Simulation summary

We ran the study of a defect (r²SCAN, against HSE06's band edges, with one trapped carrier's self-interaction removed) on In on Zn's site in Zn4Ta2O9 (space group P-3c1) and found that its defect's formation energy in mid-gap, under the growth that favours it is -0.45 eV.